DFT results

According to DFT (r2SCAN), PdPt2Bi [Imma] has a volume of 17.9 Å3/atom.
At the DFT (r2SCAN) level, Ni$_{9}$Mg$_{5}$P$_{7}$ [#174] shows a C11 of 245 GPa, a C12 of 97.1 GPa, a C13 of 103 GPa, a C33 of 209 GPa and a C44 of 54.2 GPa.
At the r²SCAN+rVV10 level, IrNb$_{2}$Se$_{6}$ [#12] shows an imaginary part of the dielectric constant due to interband transitions at 0.5 eV of 7.2, an imaginary part of the dielectric constant due to interband transitions at 0.75 eV of 2.6, an imaginary part of the dielectric constant due to interband transitions at 1 eV of 4.2, an imaginary part of the dielectric constant due to interband transitions at 1.25 eV of 5.6, an imaginary part of the dielectric constant due to interband transitions at 1.5 eV of 5.9 and an imaginary part of the dielectric constant due to interband transitions at 2 eV of 6.4.
According to hybrid DFT (HSE06), MgPbK$_{2}$O$_{4}$ [#10] has a computed minimum direct energy gap of 3.10 eV, a bandgap calculated with spin–orbit coupling (SOC) of 2.76 eV and a computed smallest direct gap including spin–orbit coupling (SOC) of 3.10 eV.
According to r²SCAN + spin-orbit coupling, AcNbO4 [I41/a] has a hole-band spin splitting of 0.00 meV, a k-linear spin-splitting coefficient of the valence band of 0.00 eV Å, a spin splitting of the conduction band of 0.00 meV and a conduction-band spin-splitting coefficient α of 0.00 eV Å.
According to r²SCAN+rVV10, Ni2Al2Se5 [P-3m1] has an average Bader volume of Ni of 11.5 Å^3, an average Bader volume of Al of 6.4 Å^3 and an average Bader volume of Se of 30.5 Å^3.
According to r²SCAN+rVV10, Fr3NpCl6 [C2/m] has a convex hull distance ΔE$_{hull}$ of 20 meV per atom, a density of 4.70 g/cm3 and a formation energy per atom including spin-orbit coupling of -2.338 eV atom⁻¹.
According to DFT (r2SCAN), Cr2MnCo [P4mm] has a bare conduction-electron plasma energy E$_{p}$ of 2.04 eV, a minimum unscreened ħω_p over polarizations of 1.97 eV, a lowest bulk plasmon energy of 9.45 eV, a solar energy absorption of an opaque layer of 44 %, a visible transmittance T$_{vis}$ at a film thickness of 10 nm of 16 % and a hyperbolic spectral bandwidth Δ(ħω) of 0.00 eV.
At the GW (G0W0 from HSE06) level, Ti$_{2}$ScO$_{5}$ [#9] shows a computed minimum direct energy gap of 1.76 eV, a bandgap calculated with spin–orbit coupling (SOC) of 1.71 eV, a separation of the spin-resolved valence band edges E$_{v}$↑ and E$_{v}$↓ of 3.77 eV, a magnitude of the conduction-band-edge exchange splitting of 0.00 eV, a QP weight at the VBM of 0.71 and a renormalisation factor Z at the conduction-band minimum of 0.74.
According to r²SCAN + spin-orbit coupling, C$_{14}$H$_{24}$Cl$_{2}$N$_{4}$O$_{10}$ [#2] has a bandgap (r2SCAN, SOC included) of 4.40 eV.
At the DFT (r2SCAN) level, Sr3La2PuN6 [C2/m] shows a saturation magnetization of 0.11 T.
According to r²SCAN+U shifted to the HSE06 gap, MoLaBa$_{2}$O$_{6}$ [#12] has a static refractive index n(0) of 2.19, a high-frequency relative permittivity of 4.78, an index of refraction n for 589 nm light of 2.27, a zero-frequency electronic birefringence Δn(0) of 0.062, a Δn at 589 nm of 0.076 and a photon energy hν at the 1 per micron onset of direct absorption of 3.11 eV.